Computed values

DFT-PBEsol gives BaLi2Si in #194 an enthalpy of formation of -0.24 eV per atom. mBEEF gives VPdPt in #42 (remark: doubtful: it includes the strain energy of another functional's geometry) an enthalpy of formation of -0.53 eV per atom. LAK predicts that CuAuNiSn2 in #156 (remark: doubtful: it includes the strain energy of another functional's geometry) has an enthalpy of formation of 0.08 eV per atom. hybrid DFT (HSE06) predicts that Ag3POTe3 in #8 has an enthalpy of formation of -0.33 eV per atom. hybrid DFT (HSE06) gives AlYMg2 in #225 an enthalpy of formation of -0.08 eV per atom. r2SCAN+rVV10 predicts that ZrTi3SSe7 in #8 has an enthalpy of formation of -1.40 eV per atom. DFT (r2SCAN) gives Ba2CdS3 in #62 an enthalpy of formation of -1.91 eV per atom. PET-OMAD-S (machine-learned potential) gives Pt4Cu3Al in #139 an enthalpy of formation of -0.44 eV per atom. hybrid DFT (HSE06) predicts that SrCaN4 in #5 has an enthalpy of formation of -0.32 eV per atom. DFT-PBEsol predicts that LaMn2SiN in #63 has an enthalpy of formation of -0.79 eV per atom. DFT-PBEsol predicts that LaGe3 in #194 has an enthalpy of formation of -0.55 eV per atom. Measurements on Ni3Sn4 (phase not stated) find a formation enthalpy of -168 kJ/mol, or -0.249 eV/atom (298 K, nominal composition Ni0.42Sn0.58, tin solution calorimetry). DFT (r2SCAN) predicts that Ni3Sn4 in #164 has an enthalpy of formation of -0.07 eV per atom. DFT-PBEsol gives TaCo2 in #227 an enthalpy of formation of -0.26 eV per atom. DFT (LDA) predicts that Sn2H2Cl4 in P21/c (remark: doubtful: it includes the strain energy of another functional's geometry) has an enthalpy of formation of -0.64 eV per atom. r2SCAN+SOC predicts that Na2ThAs2 in #164 has an enthalpy of formation of -1.06 eV per atom. PBEsol+D3 gives La2Li3AlPb4 in #115 (remark: doubtful: it includes the strain energy of another functional's geometry) an enthalpy of formation of -0.50 eV per atom.